YCr(BO3)2 in R-3, gap: HSE06, wavelength: 589, thickness: 500
functional: r2SCAN+U with independent particles and HSE06's gap
spread of the onset of absorption between polarisations: 0.04 eV
absorption coefficient at 589 nm: 0.00 per μm
limiting solar efficiency of a film 500 nm thick: 0.0 %
electronic permittivity by independent particles: 3.38
Abbe number: 47.4

LiTlTi4(PO4)6 in R-3, gap: HSE06, wavelength: 589, thickness: 500
functional: r2SCAN with independent particles and HSE06's gap
spread of the onset of absorption between polarisations: 0.04 eV
absorption coefficient at 589 nm: 0.00 per μm
limiting solar efficiency of a film 500 nm thick: 0.1 %
electronic permittivity by independent particles: 3.55
Abbe number: 19.2

SrZnO₂ in Pnma, gap: HSE06, wavelength: 589, thickness: 500
functional: r2SCAN with independent particles and HSE06's gap
spread of the onset of absorption between polarisations: 0.27 eV
absorption coefficient at 589 nm: 0.00 per μm
limiting solar efficiency of a film 500 nm thick: 0.1 %
electronic permittivity by independent particles: 3.60
Abbe number: 30.8

chalcopyrite MgSiAs₂ in I4̄2d, gap: HSE06, wavelength: 589, thickness: 500
functional: r2SCAN with independent particles and HSE06's gap
spread of the onset of absorption between polarisations: 0.23 eV
absorption coefficient at 589 nm: 0.01 per μm
limiting solar efficiency of a film 500 nm thick: 7.5 %
electronic permittivity by independent particles: 8.60

MgSb₂O₆ in P4₂/mnm, gap: HSE06, wavelength: 589, thickness: 500
functional: r2SCAN with independent particles and HSE06's gap
spread of the onset of absorption between polarisations: 0.88 eV
absorption coefficient at 589 nm: 0.00 per μm
limiting solar efficiency of a film 500 nm thick: 0.1 %
electronic permittivity by independent particles: 3.54
Abbe number: 38.7

Al2MoO6 in P42/mnm, gap: HSE06, wavelength: 589, thickness: 500
functional: r2SCAN with independent particles and HSE06's gap
spread of the onset of absorption between polarisations: 0.38 eV
absorption coefficient at 589 nm: 0.00 per μm
limiting solar efficiency of a film 500 nm thick: 3.2 %
electronic permittivity by independent particles: 5.34

In4AsP3 in Amm2, gap: HSE06, wavelength: 589, thickness: 500
functional: r2SCAN with independent particles and HSE06's gap
spread of the onset of absorption between polarisations: 0.03 eV
absorption coefficient at 589 nm: 6.39 per μm
limiting solar efficiency of a film 500 nm thick: 29.5 %
electronic permittivity by independent particles: 9.71

MgAl₂O₄ spinel, gap: HSE06, wavelength: 589, thickness: 500
functional: r2SCAN with independent particles and HSE06's gap
spread of the onset of absorption between polarisations: 0.00 eV
absorption coefficient at 589 nm: 0.00 per μm
limiting solar efficiency of a film 500 nm thick: 0.0 %
electronic permittivity by independent particles: 2.78
Abbe number: 79.2
observed: electronic permittivity 2.96 (square of refractive index)